Crystal; Symmetry; Functional; Result
AgPd4V; Pmmm; r²SCAN; "modulus of rigidity (G) 62.2 GPa; Young's modulus E 166 GPa; Poisson's ratio (μ) 0.33; volumetric mass density 10.8 g/cm^3; bulk modulus (K) 164 GPa; elastic anisotropy (universal index) 1.0"
Ga2Zr3; P4/mbm; r²SCAN; "log-log slope of magnetic moment versus volume 2.61; bulk modulus (K) 115 GPa"
CsMnMo2O8; C2/m; r2SCAN+U; "dNN(Mo–O) 1.73 Å; dNN(Mn–O) 1.92 Å; dNN(Cs–O) 3.19 Å"
C9H9Br3N2O3; P-1; r2SCAN+rVV10; "electron effective mass for density of states calculations 7.0 m0; effective density of states at the conduction band edge at 300 K 4.6e+20 cm⁻³; energy separation to the next conduction band 0.11 eV; valence-band hole effective mass 4.8 m0; hole density-of-states effective mass 6.6 m0; Nv at 300 K 4.3e+20 cm⁻³"